| compound | case | method | remark | isotropic ⁶⁹Ga hyperfine coupling a [MHz] | axial ⁶⁹Ga hyperfine coupling b (A∥ = a + 2b) [MHz] |
|---|---|---|---|---|---|
| hexagonal gallium nitride | N–B complex (N_i–B_Ga), charge 0, spin 1/2, about Cs symmetry, nucleus: Ga with 4 N at 1.91 to 1.95 Å, 3.64 Å from the atom with the most spin, mean of 2 alike | DD-PBE0 on HSE06 geometries | the isotropic part lacks core polarization | 13.2 | 1.11 |